Computed values

We ran r²SCAN on Mo substitutional for W at the C11b WSi2 (211) twin boundary (replacing the most tightly squeezed tungsten atom, one solute atom for every 0.85 nm²) (remark: not checked against measurements) and found that its segregation energy from a substitutional site in bulk WSi2 (negative if bound) is -0.02 eV.